Computed values

Within GGA-PBEsol, a H_i^{0} center in RbBeCl3 (rubidium beryllium chloride) [C2/m] (30 atoms per supercell) is found to have a theoretical widest gap near the Fermi level of 2.247 eV and a theoretical gap between filled and empty levels of 2.247 eV.